When an adlayer of WCp on Si-terminated tetragonal WSi2(112) (lateral cell area: 1.66 nm²) is calculated with RPBE//rev-vdW-DF2 (remark: not checked against measurements), the mean formation energy per adsorbate (0.6 per nm², against W(s), CH4(g) and H2(g)) is 5.07 eV, the mean formation energy per adsorbate (1.2 per nm², against W(s), CH4(g) and H2(g)) is 5.14 eV, the mean formation energy per adsorbate (1.8 per nm², against W(s), CH4(g) and H2(g)) is 5.14 eV, the mean formation energy per adsorbate (2.4 per nm², against W(s), CH4(g) and H2(g)) is 5.18 eV, the mean formation energy per adsorbate (3.0 per nm², against W(s), CH4(g) and H2(g)) is 5.70 eV and the mean formation energy per adsorbate (3.6 per nm², against W(s), CH4(g) and H2(g)) is 6.05 eV.